Simulation summary

Task: estimate the rev-vdW-DF2 result for scission of surface-bound CH3CO into surface-bound CH3 and CO on Rh(111) predosed with O to 11.9 atoms/nm² (cell cross-section 1.01 nm^2) (remark: this method missed its lab check on clean surfaces' barriers).
Answer: activation barrier from the adsorbed reactant 1.29 eV, reverse activation barrier from the separately adsorbed products 1.65 eV and energy of the transition state less that on the clean surface, both relative to the gas 1.00 eV